Simulation summary

GGA-PBEsol gives trigonal ordered Cd0.5Zn0.5Se (P3m1, No. 156) an effective mass of electrons of 0.07 m0.
GLLB-SC predicts that B6N5P (Cm) (+2.4% biaxial strain in the (001) plane) has an effective mass of electrons of 0.51 m0.